Relaxed structures from a DFT study of the Ga vacancy at the Sb core of the 90° Shockley partial in GaSb (F-43m)

They can include metastable forms and reference structures, such as a clean host or a free molecule. Learned potentials proposed many of the starting structures, and made any amorphous part.

The defect in the dipole's cell (Ga287Sb288, charge -2, net moment 1 μB), relaxed in r2SCAN:
575
Lattice="21.2393 -21.3152 0.0118 23.7565 21.3152 -0.032 0 0 17.3492" pbc="T T T"
Ga 24.578 -17.307 0.007
Sb 24.479 -14.649 0.006
Ga 19.447 -13.771 0.005
Ga 26.946 -13.709 0.002
Sb 11.876 -11.111 0.013
Sb 19.43 -11.102 0.005
Sb 26.923 -11.066 0.001
Ga 21.94 -10.213 0.005
Sb 21.985 -7.551 0.008
Sb 29.449 -7.539 -0.001
Ga 16.981 -6.65 -0.001
Ga 24.495 -6.654 0.005
Ga 9.306 -6.618 0.013
Ga 31.942 -6.649 0.019
Sb 9.215 -3.951 0.015
Sb 17.108 -3.986 -0.005
Sb 24.625 -3.995 0.008
Sb 32.034 -4.001 0.015
Ga 4.144 -3.099 0.013
Ga 19.662 -3.111 0.004
Ga 27.139 -3.088 -0.001
Sb 20.018 -0.463 0.004
Ga 1.216 0.447 0.026
Ga 22.537 0.45 -0.01
Sb 22.86 3.099 0.001
Sb 15.517 3.236 0.001
Ga 25.388 4.003 -0.001
Ga 17.997 4.054 0.003
Sb 33.085 6.587 0.014
Sb 18.068 6.687 0.007
Sb 25.506 6.663 -0.001
Ga 28.031 7.544 0
Ga 35.611 7.499 -0.022
Ga 20.556 7.559 -0.001
Sb 13.123 10.191 -0.014
Sb 20.578 10.204 0.002
Sb 28.066 10.211 -0.004
Ga 15.61 11.053 0.028
Ga 23.065 11.106 -0.008
Ga 30.583 11.102 0.008
Sb 23.024 13.761 -0.012
Sb 30.556 13.774 -0.009
Ga 18.056 14.57 -0.012
Ga 25.515 14.656 -0.016
Sb 25.407 17.314 -0.024
Ga 20.391 18.181 -0.026
Sb 3.762 -0.444 0.094
Ga 8.595 0.435 0.075
Sb 15.582 13.686 0.067
Ga 34.525 -3.096 0.172
Ga 14.951 0.675 0.341
Sb 35.11 -0.499 0.531
Ga 12.659 0.664 1.338
Sb 37.625 -0.681 1.933
Sb 13.231 -3.859 2.002
Sb 11.872 3.156 2.024
Sb 30.626 -11.088 2.147
Ga 13.174 -6.552 2.091
Ga 15.861 -3.046 2.143
Sb 31.139 -0.487 2.133
Ga 26.283 0.455 2.11
Ga 42.461 0.45 2.097
Ga 36.879 3.81 2.135
Ga 7.02 4.061 2.119
Ga 14.284 4.148 2.134
Sb 36.868 6.538 2.141
Ga 9.411 7.6 2.098
Sb 21.649 17.289 2.141
Ga 24.115 18.195 2.14
Sb 23.743 20.851 2.139
Sb 18.347 -18.208 2.152
Ga 20.839 -17.306 2.169
Sb 20.73 -14.65 2.169
Sb 28.182 -14.616 2.153
Ga 15.631 -13.816 2.168
Ga 23.224 -13.76 2.17
Sb 15.642 -11.12 2.165
Sb 23.194 -11.103 2.169
Ga 33.126 -10.267 2.162
Ga 10.622 -10.17 2.185
Ga 18.164 -10.217 2.176
Ga 25.684 -10.2 2.172
Sb 33.12 -7.643 2.167
Sb 10.635 -7.467 2.175
Sb 18.211 -7.54 2.185
Sb 25.721 -7.549 2.172
Ga 20.74 -6.662 2.178
Ga 28.217 -6.663 2.164
Sb 5.455 -3.963 2.19
Sb 20.872 -3.997 2.187
Sb 28.326 -4.01 2.166
Ga 38.006 -3.284 2.17
Ga 23.403 -3.097 2.173
Ga 30.824 -3.137 2.177
Ga 7.963 -3.018 2.227
Sb 16.415 -0.428 2.245
Sb 23.732 -0.447 2.164
Ga 18.911 0.443 2.207
Ga 5.076 0.461 2.243
Sb 34.25 2.97 2.247
Sb 4.584 3.105 2.165
Sb 19.151 3.1 2.175
Sb 26.637 3.104 2.162
Ga 21.65 3.993 2.173
Ga 29.211 3.962 2.161
Sb 21.768 6.649 2.169
Sb 29.296 6.64 2.165
Sb 14.348 6.76 2.171
Ga 31.844 7.498 2.191
Ga 16.846 7.56 2.177
Ga 24.268 7.556 2.168
Sb 16.854 10.192 2.19
Sb 24.308 10.217 2.164
Sb 31.866 10.2 2.173
Ga 19.335 11.08 2.172
Ga 26.813 11.114 2.163
Sb 19.293 13.722 2.169
Sb 26.789 13.779 2.157
Ga 21.762 14.637 2.157
Ga 29.296 14.686 2.162
Ga 35.592 -6.777 2.269
Sb 35.548 -4.152 2.351
Sb 7.669 -0.353 2.411
Ga 33.657 0.326 2.557
Sb 12.669 -0.376 3.871
Ga 12.079 -2.974 4.224
Sb 41.226 -0.469 4.24
Ga 38.649 0.433 4.179
Ga 10.665 4.113 4.222
Sb 22.105 -18.205 4.337
Ga 24.582 -17.306 4.344
Sb 16.954 -14.663 4.332
Sb 24.468 -14.655 4.339
Ga 19.462 -13.77 4.338
Ga 26.947 -13.763 4.336
Sb 11.879 -11.117 4.347
Sb 19.44 -11.105 4.339
Sb 26.903 -11.117 4.337
Ga 14.389 -10.167 4.323
Ga 21.948 -10.218 4.339
Ga 29.386 -10.243 4.323
Sb 21.992 -7.557 4.34
Sb 29.387 -7.612 4.334
Sb 14.411 -7.469 4.3
Ga 31.888 -6.829 4.338
Ga 24.496 -6.655 4.339
Sb 31.888 -4.216 4.337
Sb 24.624 -4 4.337
Ga 4.111 -3.11 4.343
Ga 27.135 -3.105 4.332
Sb 3.743 -0.452 4.34
Sb 27.405 -0.451 4.316
Ga 29.904 0.438 4.253
Ga 1.226 0.456 4.309
Sb 15.434 3.103 4.279
Sb 22.872 3.099 4.34
Sb 38.293 3.08 4.295
Sb 8.197 3.232 4.322
Ga 17.923 3.981 4.337
Ga 25.4 4 4.332
Ga 40.812 3.986 4.291
Sb 18.036 6.635 4.343
Sb 10.65 6.742 4.253
Sb 25.519 6.667 4.331
Ga 20.528 7.524 4.335
Ga 35.625 7.491 4.32
Ga 13.124 7.608 4.337
Ga 28.045 7.558 4.328
Sb 13.117 10.23 4.343
Sb 20.565 10.175 4.333
Sb 28.091 10.234 4.326
Ga 23.049 11.09 4.332
Ga 30.615 11.145 4.331
Sb 23.013 13.747 4.324
Sb 30.621 13.837 4.323
Ga 18.057 14.587 4.348
Ga 25.501 14.644 4.32
Sb 25.385 17.3 4.311
Ga 20.406 18.196 4.308
Ga 16.958 -6.611 4.351
Ga 9.39 -6.5 4.353
Sb 39.22 -4.086 4.359
Sb 17.051 -3.937 4.364
Sb 9.414 -3.786 4.355
Ga 19.628 -3.088 4.353
Sb 19.995 -0.442 4.431
Ga 15.155 0.43 4.394
Ga 22.548 0.448 4.372
Sb 30.441 3.062 4.359
Ga 33.073 3.876 4.434
Sb 33.089 6.581 4.393
Ga 15.619 11.043 4.365
Sb 15.599 13.668 4.4
Ga 34.305 -3.277 4.542
Ga 8.784 0.665 4.684
Sb 33.802 -0.692 5.072
Ga 11.067 0.655 5.689
Sb 31.162 -0.66 6.299
Sb 37.672 -0.511 6.423
Ga 42.491 0.45 6.406
Sb 11.814 3.145 6.371
Ga 9.42 7.582 6.442
Sb 18.34 -18.211 6.503
Ga 20.835 -17.314 6.509
Sb 20.726 -14.655 6.512
Sb 28.179 -14.608 6.521
Ga 15.69 -13.757 6.504
Ga 23.221 -13.769 6.513
Sb 15.669 -11.08 6.49
Sb 23.185 -11.111 6.512
Sb 30.629 -11.097 6.49
Ga 10.624 -10.175 6.517
Ga 18.189 -10.202 6.506
Ga 25.675 -10.216 6.504
Ga 33.117 -10.239 6.525
Sb 25.702 -7.567 6.511
Sb 33.111 -7.615 6.536
Sb 10.635 -7.474 6.518
Sb 18.231 -7.537 6.503
Ga 20.757 -6.659 6.508
Ga 28.197 -6.702 6.508
Ga 13.17 -6.555 6.49
Sb 28.266 -4.061 6.515
Sb 5.428 -3.994 6.502
Sb 20.89 -4.001 6.506
Sb 13.219 -3.861 6.48
Ga 30.759 -3.262 6.497
Ga 37.964 -3.176 6.504
Ga 23.421 -3.102 6.511
Ga 7.924 -3.044 6.502
Sb 23.773 -0.455 6.527
Ga 4.844 0.455 6.548
Ga 26.29 0.47 6.514
Sb 4.58 3.117 6.505
Sb 19.125 3.089 6.51
Sb 26.627 3.118 6.51
Ga 14.3 4.01 6.464
Ga 21.638 3.98 6.503
Ga 29.184 3.994 6.503
Ga 37.033 3.966 6.515
Ga 7.028 4.071 6.518
Sb 21.76 6.64 6.503
Sb 36.94 6.642 6.494
Sb 14.326 6.66 6.487
Sb 29.286 6.664 6.506
Ga 16.816 7.526 6.511
Ga 24.263 7.543 6.498
Ga 31.826 7.537 6.531
Sb 16.842 10.167 6.531
Sb 24.304 10.204 6.496
Sb 31.86 10.223 6.508
Ga 19.33 11.05 6.502
Ga 26.809 11.098 6.493
Sb 19.305 13.692 6.497
Sb 26.777 13.761 6.486
Ga 21.765 14.639 6.492
Ga 29.28 14.661 6.482
Sb 21.659 17.297 6.48
Ga 24.127 18.205 6.481
Sb 23.8 20.868 6.457
Ga 35.603 -6.796 6.583
Ga 15.814 -3.007 6.556
Sb 7.329 -0.428 6.606
Ga 18.681 0.447 6.589
Sb 34.513 3.046 6.627
Sb 35.567 -4.171 6.655
Sb 16.075 -0.347 6.74
Ga 35.242 0.469 6.958
Sb 11.066 -0.406 8.2
Ga 11.714 -3.001 8.55
Sb 14.446 -7.517 8.637
Sb 39.214 -4.111 8.646
Sb 27.583 -0.453 8.624
Sb 41.387 -0.472 8.612
Ga 30.188 0.441 8.61
Ga 38.898 0.421 8.551
Sb 30.482 3.092 8.649
Ga 10.679 4.092 8.559
Sb 10.642 6.721 8.611
Sb 25.412 17.315 8.649
Sb 22.101 -18.207 8.683
Ga 24.578 -17.308 8.683
Sb 24.477 -14.65 8.682
Sb 16.959 -14.649 8.681
Ga 19.466 -13.758 8.684
Ga 26.944 -13.713 8.678
Sb 11.88 -11.105 8.691
Sb 19.438 -11.092 8.683
Sb 26.918 -11.071 8.677
Ga 14.401 -10.199 8.665
Ga 21.947 -10.207 8.682
Ga 29.411 -10.196 8.659
Sb 29.436 -7.553 8.678
Sb 21.989 -7.546 8.685
Ga 24.499 -6.652 8.684
Ga 31.93 -6.68 8.702
Ga 9.306 -6.618 8.685
Ga 16.984 -6.647 8.675
Sb 9.214 -3.951 8.688
Sb 17.11 -3.984 8.671
Sb 24.627 -3.992 8.687
Sb 31.984 -4.032 8.712
Ga 4.148 -3.098 8.686
Ga 19.665 -3.109 8.68
Ga 27.144 -3.092 8.688
Sb 20.021 -0.462 8.682
Ga 1.222 0.449 8.703
Ga 8.593 0.435 8.748
Ga 22.541 0.45 8.67
Sb 38.328 3.05 8.683
Sb 8.259 3.114 8.657
Sb 22.859 3.099 8.675
Sb 15.514 3.235 8.675
Ga 25.385 4.004 8.676
Ga 40.822 4 8.661
Ga 17.994 4.054 8.678
Sb 33.095 6.597 8.69
Sb 18.066 6.687 8.681
Sb 25.503 6.664 8.672
Ga 28.026 7.547 8.674
Ga 35.627 7.508 8.67
Ga 13.127 7.566 8.652
Ga 20.555 7.556 8.672
Sb 13.122 10.195 8.665
Sb 20.581 10.199 8.673
Sb 28.064 10.214 8.668
Ga 15.612 11.049 8.701
Ga 23.065 11.105 8.665
Ga 30.58 11.109 8.673
Sb 15.587 13.682 8.744
Sb 23.027 13.76 8.66
Sb 30.554 13.778 8.66
Ga 18.061 14.567 8.655
Ga 25.517 14.657 8.657
Ga 20.404 18.177 8.651
Sb 3.767 -0.443 8.769
Ga 33.093 3.894 8.756
Ga 34.495 -3.248 8.883
Ga 14.949 0.674 9.016
Sb 35 -0.665 9.397
Ga 12.658 0.664 10.011
Sb 37.644 -0.672 10.599
Sb 13.23 -3.857 10.676
Sb 11.871 3.156 10.698
Sb 28.183 -14.614 10.829
Ga 23.229 -13.757 10.848
Sb 15.645 -11.115 10.844
Sb 23.197 -11.1 10.847
Sb 30.628 -11.085 10.825
Ga 33.126 -10.262 10.843
Ga 25.688 -10.196 10.85
Sb 10.636 -7.463 10.85
Ga 28.222 -6.657 10.847
Ga 13.174 -6.549 10.767
Ga 38.006 -3.291 10.833
Ga 15.861 -3.045 10.818
Sb 23.749 -0.446 10.839
Ga 26.309 0.455 10.795
Ga 42.494 0.457 10.814
Sb 4.584 3.106 10.841
Sb 19.15 3.101 10.849
Sb 26.642 3.106 10.831
Ga 21.649 3.995 10.847
Ga 29.215 3.965 10.847
Ga 7.02 4.061 10.795
Ga 14.283 4.148 10.809
Sb 36.875 6.546 10.833
Sb 29.294 6.645 10.832
Sb 21.767 6.65 10.843
Sb 14.349 6.759 10.846
Ga 9.412 7.601 10.775
Ga 24.267 7.557 10.842
Sb 24.308 10.218 10.838
Sb 31.862 10.218 10.837
Ga 19.337 11.076 10.84
Ga 26.813 11.115 10.836
Sb 19.298 13.716 10.835
Sb 26.789 13.78 10.831
Ga 21.767 14.632 10.829
Ga 29.296 14.686 10.835
Sb 21.658 17.284 10.818
Ga 24.122 18.193 10.815
Sb 23.766 20.851 10.825
Sb 18.361 -18.205 10.856
Ga 20.85 -17.303 10.855
Sb 20.735 -14.647 10.851
Ga 15.637 -13.81 10.853
Ga 10.623 -10.164 10.862
Ga 18.167 -10.214 10.854
Sb 33.12 -7.635 10.857
Sb 18.213 -7.538 10.862
Sb 25.726 -7.545 10.851
Ga 20.743 -6.659 10.856
Sb 5.456 -3.963 10.865
Sb 20.876 -3.995 10.864
Sb 28.335 -4.004 10.854
Ga 23.407 -3.095 10.853
Ga 30.836 -3.129 10.9
Ga 7.963 -3.018 10.901
Sb 31.193 -0.484 10.86
Sb 16.415 -0.428 10.919
Ga 18.91 0.444 10.881
Ga 5.077 0.461 10.92
Ga 36.894 3.82 10.857
Ga 31.835 7.525 10.859
Ga 16.846 7.56 10.851
Sb 16.856 10.191 10.866
Ga 35.6 -6.796 10.954
Sb 34.265 2.995 10.986
Sb 35.56 -4.173 11.083
Sb 7.67 -0.353 11.086
Ga 33.675 0.373 11.46
Sb 12.669 -0.375 12.545
Ga 12.078 -2.973 12.899
Sb 41.207 -0.482 12.914
Ga 10.666 4.111 12.898
Sb 10.651 6.742 12.929
Sb 22.113 -18.204 13.021
Ga 24.589 -17.301 13.023
Sb 16.941 -14.678 13.017
Sb 24.474 -14.649 13.017
Ga 19.452 -13.777 13.017
Ga 26.954 -13.752 13.012
Sb 11.879 -11.111 13.023
Sb 19.436 -11.111 13.016
Sb 26.915 -11.103 13.013
Ga 14.387 -10.165 13.002
Ga 21.945 -10.219 13.016
Ga 29.399 -10.218 13
Sb 21.993 -7.558 13.017
Sb 29.414 -7.581 13.014
Sb 14.411 -7.467 12.975
Ga 31.914 -6.763 13.026
Ga 24.498 -6.652 13.017
Ga 16.957 -6.611 13.027
Ga 9.389 -6.498 13.028
Sb 31.969 -4.14 13.045
Sb 39.229 -4.104 13.021
Sb 24.63 -3.997 13.016
Sb 17.051 -3.936 13.038
Sb 9.413 -3.785 13.03
Ga 4.113 -3.113 13.021
Ga 19.627 -3.087 13.028
Ga 27.142 -3.097 13.019
Sb 3.75 -0.454 13.021
Sb 27.441 -0.447 12.997
Ga 22.551 0.448 13.042
Ga 29.952 0.447 12.986
Ga 38.598 0.365 12.967
Ga 1.237 0.456 12.997
Sb 38.267 3.032 13.013
Sb 15.435 3.104 12.953
Sb 22.873 3.1 13.011
Sb 30.457 3.083 13.028
Sb 8.197 3.232 12.997
Ga 17.924 3.983 13.011
Ga 25.402 4 13.004
Ga 40.78 3.967 12.982
Sb 18.037 6.637 13.018
Sb 33.072 6.629 13.047
Sb 25.521 6.667 13.003
Ga 20.529 7.527 13.01
Ga 35.616 7.498 13.008
Ga 13.125 7.607 13.013
Ga 28.047 7.559 13.002
Sb 13.118 10.23 13.019
Sb 20.564 10.178 13.008
Sb 28.09 10.235 12.999
Ga 15.621 11.04 13.043
Ga 23.05 11.089 13.007
Ga 30.612 11.148 13.005
Sb 23.013 13.745 13.001
Sb 30.62 13.838 12.997
Ga 18.063 14.58 13.01
Ga 25.502 14.642 12.996
Sb 25.386 17.298 12.988
Ga 20.409 18.19 12.981
Sb 19.997 -0.441 13.102
Ga 15.154 0.43 13.068
Sb 15.603 13.663 13.088
Ga 34.366 -3.085 13.235
Ga 33.081 3.947 13.187
Ga 8.784 0.665 13.359
Sb 34.185 -0.477 13.996
Ga 11.067 0.654 14.364
Sb 31.301 -0.58 15.003
Sb 11.816 3.144 15.046
Sb 37.384 -0.6 15.072
Ga 42.473 0.435 15.081
Ga 14.302 4.008 15.139
Ga 9.421 7.584 15.117
Sb 23.79 20.865 15.131
Sb 18.331 -18.222 15.179
Ga 20.826 -17.318 15.186
Sb 20.723 -14.658 15.188
Sb 28.181 -14.606 15.196
Ga 15.638 -13.796 15.178
Ga 23.22 -13.767 15.188
Sb 15.65 -11.107 15.164
Sb 23.188 -11.109 15.187
Sb 30.631 -11.093 15.165
Ga 10.622 -10.173 15.192
Ga 18.171 -10.218 15.18
Ga 25.68 -10.206 15.179
Ga 33.116 -10.236 15.198
Sb 25.715 -7.556 15.185
Sb 33.117 -7.611 15.211
Sb 10.634 -7.472 15.193
Sb 18.224 -7.548 15.177
Ga 20.749 -6.665 15.182
Ga 28.211 -6.675 15.183
Ga 13.168 -6.555 15.165
Sb 5.428 -3.997 15.18
Sb 20.885 -4.005 15.18
Sb 28.307 -4.032 15.19
Sb 13.218 -3.86 15.154
Ga 30.794 -3.165 15.177
Ga 38.002 -3.161 15.164
Ga 23.416 -3.103 15.184
Ga 7.924 -3.045 15.178
Ga 15.813 -3.007 15.23
Sb 23.77 -0.456 15.196
Ga 4.848 0.455 15.228
Ga 26.287 0.468 15.181
Sb 34.349 2.803 15.236
Sb 4.584 3.118 15.181
Sb 19.127 3.09 15.184
Sb 26.624 3.116 15.181
Ga 36.835 3.85 15.175
Ga 21.641 3.982 15.176
Ga 29.181 3.993 15.171
Ga 7.032 4.073 15.194
Sb 21.761 6.643 15.178
Sb 36.89 6.566 15.166
Sb 14.328 6.659 15.161
Sb 29.285 6.664 15.179
Ga 16.818 7.526 15.187
Ga 24.267 7.542 15.173
Ga 31.824 7.546 15.209
Sb 16.843 10.167 15.209
Sb 24.304 10.204 15.173
Sb 31.856 10.23 15.184
Ga 19.33 11.055 15.178
Ga 26.81 11.096 15.169
Sb 19.3 13.696 15.174
Sb 26.777 13.759 15.163
Ga 21.762 14.638 15.168
Ga 29.281 14.657 15.161
Sb 21.653 17.293 15.158
Ga 24.121 18.204 15.156
Ga 35.598 -6.772 15.26
Sb 35.584 -4.157 15.321
Sb 7.331 -0.429 15.284
Ga 18.681 0.448 15.26
Sb 16.075 -0.346 15.414
Sb 11.068 -0.406 16.875
Ga 38.772 0.35 17.131
Ga 11.716 -3.002 17.225
Ga 30.15 0.439 17.22
Ga 10.681 4.092 17.233
Sb 16.938 -14.672 17.346
Ga 14.395 -10.205 17.336
Ga 29.416 -10.185 17.332
Sb 14.443 -7.521 17.31
Sb 39.206 -4.118 17.325
Sb 41.313 -0.48 17.256
Sb 27.56 -0.449 17.3
Sb 38.265 3.002 17.304
Sb 8.261 3.114 17.332
Sb 30.464 3.09 17.322
Ga 33.086 3.878 17.324
Ga 40.761 3.971 17.316
Sb 10.642 6.72 17.284
Ga 13.128 7.564 17.325
Sb 22.103 -18.209 17.354
